First-principles data

C dangling bond with three Si neighbors and an added F atom near the polar 4H-SiC/SiO₂ interface, distance from interface 2 1.0 Å, within 4H-SiC, (0001̄) C-face in contact with SiO₂; HSE06 (remark: one site in one model); total spin magnetization in charge state 0: 0.00 Bohr magnetons; minimum bond length at the F atom (F–C bond), charge state 0: 1.423 Å; Q(F) from IAO analysis, charge state 0: -0.32 e
missing O atom with 2 F atoms added, near the boundary of amorphous Al₂O₃ on amorphous InGaZnO₄, at a depth of 1.5 Å in amorphous InGaZnO₄ from interface 1; HSE06 (remark: one site in one model); total spin magnetization in charge state 0: 0.00 Bohr magnetons
an O vacancy with added 2 H near the interface of amorphous SiO2 on amorphous InGaZnO4 (model 2), 0.5 Å into the amorphous InGaZnO4 from interface 2; HSE06 (remark: one site in one model; the passivant doesn't stay bonded at the defect); total spin magnetization in charge state +4: 0.00 Bohr magnetons